Calculated properties

La4SnBi2Te (I-4m2) | r²SCAN+rVV10 | states at the Fermi level per eV per atom of its element (Te 5s): 0.00 | states at the Fermi level per eV per atom of its element (Te 5p): 0.015